PET-MAD-S 1.6+D3(BJ) (machine-learned potential) run on AgAuAl2S4 (space group I-4) finished: Γ-point frequency of the computational cell's topmost phonon branch = 443.0 cm⁻¹
HSE06 run on B1 MgSe, at 6 GPa finished: calculated minimum vertical band gap = 4.151 eV; vs experiment: MgSe (zincblende, F-43m) at ambient pressure: band gap 4.0 eV
rVV10 run on 1T-HfSe2 (space group P-3m1, #164), -2.4% biaxial strain in the (0001) plane finished: lowest ω_opt(Γ) (< 0 if imaginary) = 82.73 cm⁻¹, orientation-averaged phonon thermal conductivity at 300 K = 7.371 W/m·K, in-plane (⊥ c) lattice thermal conductivity at 300 K = 10.18 W/m·K, orientation-averaged phonon thermal conductivity at 300 K for isotopically pure material = 7.449 W/m·K
PBEsol run on KRbIn2As2O (space group Cm) finished: mean atomic volume = 26.3 Å^3/atom
r2SCAN run on ordered Cs1.5Na0.5WO4 (space group P-3m1, #164) finished: calculated band gap E_g = 5.71 eV
HSE06 run on Ba2N2Br (space group C2/c) finished: θ_D from the mean sound velocity = 221.8 K
PBEsol run on SrPdF6 (space group R-3m, #166) (remark: doubtful: two programs disagree under PBEsol) finished: lowest ω_opt(Γ) (< 0 if imaginary) = -53.52 cm⁻¹
PBEsol run on ilmenite-type CaSnO3, -3% uniaxial strain along [11-20], other dimensions held (remark: without LO-TO splitting) finished: highest phonon wavenumber at q = 0 (without LO–TO splitting) = 626 cm⁻¹
HSE06 run on Rb2GaH5 (space group I4mm, #107) finished: mean atomic volume = 18.6 Å^3/atom
r2SCAN run on ZnPbF6 (space group R-3) (remark: without LO-TO splitting) finished: highest phonon wavenumber at q = 0 (without LO–TO splitting) = 545 cm⁻¹
MACE-MPA-0+D3(BJ) (machine-learned potential) run on ordered In0.4Ga0.6P0.6As0.4 (space group R3m, #160), +0.5% biaxial strain in the (11-20) plane (remark: without LO-TO splitting) finished: highest phonon wavenumber at q = 0 (without LO–TO splitting) = 360 cm⁻¹
PBEsol run on ordered Au2SnSe1.5S0.5Te (space group P1, #1) finished: mean atomic volume = 26.8 Å^3/atom